An In atom (bonded to 5 O; 3.05 Å from the defect) at interstitial H (charge +1; as a hydroxyl; nearest metals Zn at 2.4 Å, Zn at 2.5 Å, Ga at 2.6 Å, In at 2.8 Å and Zn at 2.8 Å) in a-InGaZnO4 cooled at a rate of 270 × 10¹² K/s was studied in LAK on r²SCAN geometries (remark: such values missed their lab check, which had only other elements; a learned potential made the glass; includes a lasting rearrangement of the glass), where its quadrupole coupling C_Q of ¹¹⁵In equals -159 MHz.